DFT results

V11Co (Immm, #71) by TM → DOS near EF (about ±0.4 eV) 1.290 states/eV per atom
Pd2SbTe3 (P-3m1, #164) by HISS → DOS near EF (about ±0.4 eV) 0.360 states/eV per atom
AgPS (Pnma, #62) by DFT-PBEsol → DOS near EF (about ±0.4 eV) 0.070 states/eV per atom
Y5Ti3N8 (R-3m), +0.8% uniaxial strain along [1-100] by DFT-r2SCAN → DOS near EF (about ±0.4 eV) 0.281 states/eV per atom, E(ε) − E(0) 0.856 meV/atom, uniaxial stress σ (positive in tension) 2.707 GPa
BaVS2H (P4/mmm, #123) by N12 → DOS near EF (about ±0.4 eV) 0.652 states/eV per atom, largest atomic spin magnetic moment 1.556 Bohr magnetons
Yb3InN2 (P63/mmc, #194) by DFT-r2SCAN → DOS near EF (about ±0.4 eV) 0.935 states/eV per atom
Ir2Bi5O12 (C2/m, #12), +2.25% [001]/[010] shear strain by vdW-DF3-opt2 → DOS near EF (about ±0.4 eV) 0.327 states/eV per atom
Hf2NbSnS8 (P2/m, #10), uniaxially strained by -1% along [001] by DFT (LDA) → DOS near EF (about ±0.4 eV) 0.275 states/eV per atom